compound	space group	case	theory	result
cubic diamond (carbon)	-	Sn-N pair (Sn$_{C}$–N$_{C}$), charge 0, spin 1/2, about Cs symmetry, nucleus: C with 4 C at 1.53 to 1.55 Å, 2.34 Å from the atom with the most spin, mean of 2 alike	HSE06	¹³C isotropic hyperfine parameter a$_{iso}$ 41.2 MHz; ¹³C anisotropic hyperfine parameter b (A∥ = a + 2b) 3.66 MHz; Voronoi spin population of the atom 0.034 electrons; site-projected net spin of s character (PAW sphere) 0.006 electrons; N$_p$↑ − N$_p$↓ in the atom's PAW sphere 0.017 electrons
3C-SiC	F-43m	Al on Si's site next to B on Si's site, 3C polytype, charge -1, spin 1/2, about Cs symmetry, nucleus: C with 1 B at 1.69 Å, 2 Si at 1.89 Å and 1 Al at 2.12 Å, with the most spin	DD-PBE0 on HSE06 geometries	¹³C isotropic hyperfine parameter a$_{iso}$ 31.1 MHz; ¹³C anisotropic hyperfine parameter b (A∥ = a + 2b) 35.5 MHz; Voronoi spin population of the atom 0.368 electrons